crystal & case & functional & remark & result \\
\hline
hydroxylated monoclinic HfO2(-111), with 2.3 terminal OH and 2.3 bridging OH per nm² & adsorbed product of the step O-H* + O-Zr(NMe2)3* → (O)2Zr(NMe2)2* + HNMe2 (earlier: Zr(NMe2)4 binds at O-H and loses NMe2 as HNMe2), coverage 0.76 per nm² & r2SCAN on r2SCAN+rVV10 geometries & the product may have lower forms & adsorbate-induced vacuum level shift relative to the adsorbate-free surface -0.38 eV \\
NH$_3$* → NH$_2$* + H* on Ir(111) precovered with 7.8 CO/nm² & periodic surface cell of 1.03 square nanometres & harmonic transition-state theory on RPBE//rev-vdW-DF2 & the layer rearranges into a higher form than its reference, and a lower one may exist & log10(k$_f$/s⁻¹) at 200 °C -0.4; log10(k$_f$/s⁻¹) at 300 °C 2.0; log10(k$_f$/s⁻¹) at 400 °C 3.7; base-10 logarithm of the per-site reverse rate constant in s⁻¹ at 300 °C and unit coverages 5.9; log10 of the unblocked reaction probability per gas-surface encounter at 300 °C (no blocking by the layer) -14.8 \\
dried amorphous SiO2, with strained, exposed Si and 1.4 free OH per nm² & surface Si atom (bonded to 4 O, and to C of the adsorbate; 1.4 Å below the adsorbate-free surface's top heavy atom) beside intact adsorbed HfCp2Me2, coverage 0.69 per nm² & r2SCAN+rVV10 & one small patch, and a learned potential made the glass; the surface is metastable, as it has a lower form; partly dissociated, with a bond stretched by over 18%; at best metastable, as a reacted form is lower & Si-O bond length (min) 1.70 Å; maximum Si–O bond length 1.79 Å; Si–C bond length to the adsorbate 1.93 Å \\
(2×1)-reconstructed Si(100) surface with one H per dimer atom, of which 0.8 per nm² are then replaced with I & recoil ejection of SiI from the surface, 33.0 eV of recoil energy imparted along the outward normal to the entire SiI moiety, attached via 3 Si–Si bonds with its Si lying 2.29 Å beneath the topmost atom, 1.18 nm² simulation cell, 0 K, single run & r2SCAN molecular dynamics & - & rise in potential energy 8.33 fs into the simulation 0.94 eV; rise in potential energy 16.8 fs into the simulation 2.70 eV; rise in potential energy 25.36 fs into the simulation 4.28 eV; rise in potential energy 34.02 fs into the simulation 5.43 eV; rise in potential energy 42.8 fs into the simulation 6.30 eV; rise in potential energy 51.72 fs into the simulation 7.03 eV \\
bare (110)-oriented RuO$_2$ surface & ordered monolayer of the amine C18H39N (R-NH2 → RNH2*, R = octadecyl), Γ = 2.55 molecules nm⁻², 1/cell & r2SCAN+rVV10 on rev-vdW-DF2 geometries & not checked against measurements; r2SCAN+rVV10's magnetism here may be an artefact & work function of the unfunctionalized surface 5.60 eV \\
amorphous Ga-Zn oxide (Ga:Zn = 1:2) & O atom (bonded to 1 Ga and 2 Zn; 3.23 Å from the defect) at interstitial H (charge +1; as a hydroxyl; nearest metals Zn at 2.5 Å, Ga at 2.5 Å, Zn at 2.6 Å, Zn at 2.9 Å and Zn at 3.1 Å) & DFT (r2SCAN) & such values missed their lab check; a learned potential made the glass & nuclear quadrupole coupling constant C_Q of ¹⁷O 3.37 MHz; asymmetry parameter η of the electric field gradient tensor 0.32 \\
F-modified MgO(100) (O → 2 F, 0.7 per nm²), initially bare & recoil ejection of MgF2 from the surface, collective kick of the MgF$_2$ unit (shared ligands in) along the surface normal, outward, 4 Mg–O and 5 F–Mg bonds to the surface, Mg at −1.41 Å relative to the highest atom, 1.41 nm² cell, 0 K & r2SCAN+rVV10 on r2SCAN geometries & not checked against measurements & frozen-fragment dissociation energy for loss of neutral MgF$_2$ 14.15 eV \\
perfect crystal of fcc Ag & ideal tension perpendicular to (111), 0 K, in-plane lattice held, zero shear strain, minimum-size cell with no slip freedom & RPBE & not checked against measurements & theoretical strength σ$_{th}$ (maximum normal stress in tension) 9.3 GPa \\